DD-r2SCAN predicts that Ru on Ti's site in rutile TiO2 (P42/mnm) (net spin 2 μB at charge 0 and 1 μB at charge -1) (remark: depends on the cell's size; from an extrapolated curve; such barriers missed their lab check, and real ones can be far lower) has a classical thermal barrier for electron capture from the 1D configuration-coordinate model, starting charge state 0 of 0.12 eV.
HSE06 hybrid DFT predicts that V_O–Ga_Sn in rutile SnO2 (charge +2, spin 1/2, about Cs symmetry, nucleus: O with 1 Ga at 1.96 Å and 2 Sn at 2.11 Å, 2.74 Å from the atom with the most spin, mean of 2 alike) has a ¹⁷O principal hyperfine coupling constant (smallest in magnitude) of 0.86 MHz, a ¹⁷O principal hyperfine coupling constant (middle by magnitude) of 1.08 MHz, a principal component of A(¹⁷O) with the largest absolute value of -15.8 MHz and a core-polarisation term of the isotropic ¹⁷O HFCC of 4.36 MHz.